Simulation summary

At the DFT (r2SCAN) level, cleavage fracture on a (10-10) plane decorated with P_N substitutional defects in aluminum nitride (P6_3mc, #186) (wurtzite structure, 1.62 P per nm² or 1 per 4 primitive cells of the plane, neutral cell, cut between atomic planes 1.79 Å apart, with Al and N outermost on both sides, with P in the crystal before cleaving) shows a QTAIM atomic charge q(P) of -2.28 e, a minimum P-Al distance of 2.184 angstrom and an out-of-plane expansion at the sheet of 0.13 angstrom.

At the r2SCAN (VASP) level, substitutional P on the Ru site at the (111) intrinsic stacking fault in ruthenium (Fm-3m, #225) shows a Q_Bader(P), site nearest the fault plane of -0.3 e, a minimum P–Ru separation for the site nearest the fault plane of 2.639 angstrom, a P off-site displacement (site nearest the fault plane) of 0.03 angstrom, a phosphorus Bader net charge away from the fault (bulk-like site) of -0.4 e, a shortest P–Ru bond length far from the fault of 2.697 angstrom and an off-site shift Δr(P) at a site remote from the fault of 0.00 angstrom.

At the DFT (r2SCAN) level, the (P_Si–B_Si) defect complex in beta-silicon nitride (P6_3/m, #176) (charge 0, atom: P with 4 N at 1.63 to 1.69 Å, part of the defect) shows a ground-state Bader charge of P of 3.44 e.

According to DFT (r2SCAN), the (V_P–V_In) defect complex in indium phosphide (charge -2, atom: P with 3 In at 2.52 to 2.53 Å, 2.2 Å from the defect) has a ground-state Bader charge of P of -0.70 e and a change in P Bader charge relative to the perfect crystal of 0.12 e.